Simulation summary

compound; symmetry; system; theory; result
RhLa6Sb2; P31m; Pb replacing Sb (Pb_Sb), 1 out of 6; PBEsol; "lattice constant a 8.624 Å; lattice constant c 4.132 Å; mean distance from the doped site to its 9 nearest neighbours 3.363 Å; change in volume per atom 0.594 %"
ScHf3Al8; P3m1; -; r2SCAN; "lattice constant a 5.245 Å; lattice constant c 8.700 Å"
A15 AuV3; -; Na replacing Au (Na_Au), 1 out of 8; r2SCAN; "lattice constant a 4.849 Å; mean distance from the doped site to its 12 nearest neighbours 2.745 Å; change in volume per atom 0.522 %"
Sr2AuSb; Fm-3m; -; HSE06; "lattice constant a 7.900 Å; density 6.654 g/cm³; mean distance to the nearest neighbour 3.421 Å; shortest distance between two atoms 3.421 Å"
D022 Al3V; -; W replacing Al (W_Al) (site 2 of 2), doped with 6.67% tungsten; r2SCAN; "lattice constant a 3.787 Å; lattice constant c 8.153 Å; mean distance from the doped site to its 12 nearest neighbours 2.719 Å; change in volume per atom 1.194 %"
FePd2Au; P4/mmm; -; PBEsol; "lattice constant a 2.766 Å; lattice constant c 7.583 Å"
Ga3NiSr; I4mm; -; r2SCAN; "lattice constant a 4.293 Å; lattice constant c 10.37 Å"
Al3InB4As8; Cm; O replacing As (O_As) (site 7 of 8), 1 out of 24; r2SCAN; "lattice constant a 6.360 Å; lattice constant b 3.668 Å; lattice constant c 25.11 Å; mean distance from the doped site to its nearest neighbour 1.427 Å; change in volume per atom -3.168 %"